Simulation summary

lone copper adatom at an A step on Cu(111) whose edge has magnesium in every second site; r2SCAN+rVV10 (remark: this method missed its lab check on metal adatoms; the adatom is metastable, as it's lower once it enters or rearranges the surface; the added element's arrangement is assumed); E_ads at the step foot (vs. free atom, negative = bound) -3.773 eV
lone rhodium adatom at an A step on Rh(111) whose edge has silicon in every second site; r2SCAN+rVV10 (remark: this method missed its lab check on metal adatoms; the adatom is metastable, as it's lower once it enters or rearranges the surface; the slab's magnetism may be an artefact; the added element's arrangement is assumed); E_ads at the step foot (vs. free atom, negative = bound) -5.523 eV
lone iridium adatom at an A step on Ir(111) whose edge has tantalum in every second site; r2SCAN+rVV10 (remark: this method missed its lab check on metal adatoms; the added element's arrangement is assumed); E_ads at the step foot (vs. free atom, negative = bound) -7.447 eV